Task: estimate the HSE06 + SOC result for RbPt2Se3 [R-3m].
Answer: σa/τ (undoped, 900 K) 0.0014 ×10¹⁸ per Ω m s and intrinsic c-axis conductivity per unit relaxation time (σc/τ) at T = 900 K 0.00060 ×10¹⁸ per Ω m s